Simulation summary

Q: What does r2SCAN give for AuCoS2 [P63/mmc]?
A: The theoretical energy band gap is 0.49 eV.

Q: What does HSE06 give for Cr2TaNb2N5 [P1]?
A: The theoretical energy band gap is 0.00 eV.